Simulation summary

crystal	space group	case	functional	remark	result
AlH₂Br adsorbed on Al-terminated D023-ZrAl₃(110)	-	-	rev-vdW-DF2	this method missed its lab check on binding energies	harmonic free energy of adsorption at 10 Pa (200 °C) -0.89 eV; harmonic free energy of adsorption at 10 Pa (300 °C) -0.62 eV; harmonic free energy of adsorption at 10 Pa (400 °C) -0.36 eV
hexagonal TaSi₂	No. 180	V_Si–N complex	PBEsol on rescaled r2SCAN geometries	not checked against measurements	log10 of the vacancies per host atom needed to trap half of the N (100 °C) -18.8; log10 of the vacancies per host atom needed to trap half of the N (400 °C) -10.7; log10 of the vacancies per host atom needed to trap half of the N (800 °C) -7.0
the reaction Rh(CH2CHCH2)* + H* → Rh* + CH3CHCH2* on Rh(100)	-	-	optB88-vdW//rev-vdW-DF2	the same calculation in rev-vdW-DF2 missed its lab check; the saddle is only one stage's, and another may be higher; DFT didn't follow the whole path	activation barrier from the separately adsorbed reactants 0.72 eV
gaseous Y(NH2)(NMe2)2	-	name: amidobis(dimethylamido)yttrium	ωB97M-V//ωB97X-D3(BJ)	-	change in the cation's energy on relaxing from the neutral's geometry -0.54 eV
HCOOH adsorbed on Ru(0001) already carrying 11.8 F adatoms per square nanometre	-	lateral cell area: 1.02 nm²	RPBE//rev-vdW-DF2	the same calculation in rev-vdW-DF2 missed its lab check on clean surfaces	adsorption energy (negative if bound) -0.49 eV; change in adsorption energy from the clean surface (positive if weaker) -0.31 eV
amorphous Ga₂O₃	-	14 O atoms (those within 4 Å of the defect) at interstitial H (charge -1; as H on metal; nearest metals Ga at 1.6 Å, Ga at 2.0 Å, Ga at 2.7 Å, Ga at 2.9 Å and Ga at 2.9 Å)	r²SCAN	not checked against measurements; a learned potential made the glass; usually not the lowest form at this charge; without the cell's charged background, about 0.2 eV higher per unit of positive charge	mean initial-state O 1s binding-energy shift (relative to the same atoms without the defect) -0.23 eV
Si0.5Ge0.5(100)-(2×1), with one H on each dimer atom	-	adsorbed product of the step Si-H* + TiCl4 → Si-TiCl3* + HCl, coverage 0.82 per nm²	r2SCAN on r2SCAN+rVV10 geometries	one random arrangement of the alloy; the product may have lower forms	shift of the vacuum level by the adsorbate (relative to the adsorbate-free surface) 0.25 eV
InGaZnO₄	-	O PKA, layered, ordered Ga/Zn sites, lattice constants b < a < c, 2 Ga + 2 Zn neighbours, 182 atoms, T = 0 K, PKA direction [0.39 -1 -0.17], 62° from the nearest bond direction, impact parameter 0.5 Å on the O atom 4.2 Å along the path	r2SCAN molecular dynamics	may be off, as a trajectory didn't conserve energy well	greatest kinetic energy of any other atom (after a recoil of 14.3 eV) 0.9 eV
reaction Ir(C2H4)2(acac)(g) + 21/4 O2(g) → Ir(s) + 2 C2H4(g) + 4 CO2(g) + CO(g) + 7/2 H2O(g)	-	acac: acetylacetonate	rev-vdW-DF2	this method missed its lab check, putting depositions too far uphill	electronic reaction energy -20.59 eV; reaction free energy with each gas at 1 bar (200 °C) -23.64 eV; reaction free energy with each gas at 1 bar (300 °C) -24.26 eV; reaction free energy with each gas at 1 bar (400 °C) -24.87 eV
monoclinic HfO₂	-	S-Sc pair (S_O–Sc_Hf), charge +1, on the O site with 3 Hf at 2.04 to 2.14 Å, atom: S with 1 O at 1.70 Å, 1 Sc at 2.46 Å and 5 Hf at 2.50 to 3.34 Å, part of the defect	HSE06 ΔSCF on r2SCAN geometries	such values missed their lab check, which had only other elements	core-level S 2p binding-energy shift (relative to S on O's site at charge 0) 2.87 eV
Sn(CH₃O)Cl + CH₃OH → Sn(CH₃O)₂ + HCl (gas-phase protonolysis)	-	-	ωB97M-V//ωB97X-D3(BJ)	-	reaction enthalpy at 298 K 66.7 kJ/mol; Gibbs energy of reaction at 100 °C and 1 bar 73.2 kJ/mol; Gibbs energy of reaction at 200 °C and 1 bar 75.3 kJ/mol; Gibbs energy of reaction at 300 °C and 1 bar 77.3 kJ/mol; Gibbs energy of reaction at 400 °C and 1 bar 79.3 kJ/mol
amorphous In-Ga oxide (In:Ga = 1:5)	-	O atom (bonded to 3 Ga at 1.83 to 2.02 Å), defect-free, quenched sample 6	r²SCAN	such values missed their lab check; a learned potential made the glass	quadrupole coupling C_Q of ¹⁷O 4.14 MHz; field-gradient asymmetry η 0.80